Calculated properties

RPBE gives NiCuRu (space group P3m1) a density of states within about 0.2 eV of the Fermi level of 1.140 states/eV per atom and a mean Fermi velocity of 3.082 10⁵ m/s.
optB86b-vdW predicts that Ba (space group Im-3m) (-1.2% uniaxial deformation along [111]) has a density of states within about 0.2 eV of the Fermi level of 1.233 states/eV per atom, a mean Fermi velocity of 4.039 10⁵ m/s, an energy relative to the unstrained cell of 0.766 meV/atom and a uniaxial stress, positive in tension of -0.296 GPa.
DFT-r2SCAN gives Nb2CN (space group P-6m2) (same cell size and shape as Zr2CN) a density of states within about 0.2 eV of the Fermi level of 0.462 states/eV per atom.
DFT-PBE predicts that α-Mg has a density of states within about 0.2 eV of the Fermi level of 0.418 states/eV per atom and a mean Fermi velocity of 9.961 10⁵ m/s.
DFT-r2SCAN predicts that TaWGe4 (space group P4/mmm) has a density of states within about 0.2 eV of the Fermi level of 0.262 states/eV per atom, a Drude plasma energy (mean over directions) of 4.069 eV, a Drude plasma energy (in the basal plane) of 4.620 eV, a Drude plasma energy (along c) of 2.645 eV, a resistivity times mean free path, ρλ (mean over directions) of 20.05 10⁻¹⁶ Ω m² and a resistivity times mean free path, ρλ (in the basal plane) of 15.68 10⁻¹⁶ Ω m².
vdW-DF-cx predicts that rhombohedral Sb (space group R-3m) (+2% biaxial strain in the (0001) plane, other dimensions held) (remark: doubtful: the k-mesh, or the interpolation on it, may be too coarse) has a density of states within about 0.2 eV of the Fermi level of 0.057 states/eV per atom.
MS2 gives WSiC2 (space group P63mc) a density of states within about 0.2 eV of the Fermi level of 0.338 states/eV per atom.
TPSS predicts that HfZrMo2N4 (space group P4/mmm) has a density of states within about 0.2 eV of the Fermi level of 0.647 states/eV per atom.
DFT (LDA) predicts that ZrTiSi (space group R3m) has a density of states within about 0.2 eV of the Fermi level of 0.446 states/eV per atom and a mean Fermi velocity of 2.388 10⁵ m/s.
DFT-PBEsol predicts that Hf2Pd (space group I4/mmm) (+1% biaxial strain in the (001) plane) has a density of states within about 0.2 eV of the Fermi level of 0.573 states/eV per atom, a mean Fermi velocity of 5.010 10⁵ m/s, a Drude plasma energy (mean over directions) of 4.711 eV, a Drude plasma energy (in the basal plane) of 4.771 eV, a Drude plasma energy (along c) of 4.590 eV and a resistivity times mean free path, ρλ (mean over directions) of 12.38 10⁻¹⁶ Ω m².
DFT (LDA) predicts that ZrNb2C3 (space group P-3m1) has a density of states within about 0.2 eV of the Fermi level of 0.315 states/eV per atom.
DFT-r2SCAN predicts that TeS3 (space group R-3c) has a density of states within about 0.2 eV of the Fermi level of 0.573 states/eV per atom.
RPBE gives tetragonal Pt2Si a density of states within about 0.2 eV of the Fermi level of 0.258 states/eV per atom and a mean Fermi velocity of 10.40 10⁵ m/s.
rev-vdW-DF2 predicts that D022 TaAl3 (space group I4/mmm) (at 3 GPa) has a density of states within about 0.2 eV of the Fermi level of 0.150 states/eV per atom.
DFT-PBE predicts that AuY (space group Pm-3m) (same cell size and shape as MgY) has a density of states within about 0.2 eV of the Fermi level of 0.662 states/eV per atom and a mean Fermi velocity of 5.613 10⁵ m/s.
DFT (LDA) gives B2 MgAg (space group Pm-3m) a density of states within about 0.2 eV of the Fermi level of 0.280 states/eV per atom, a mean Fermi velocity of 12.74 10⁵ m/s, a Drude plasma energy (mean over directions) of 8.533 eV and a resistivity times mean free path, ρλ (mean over directions) of 9.077 10⁻¹⁶ Ω m².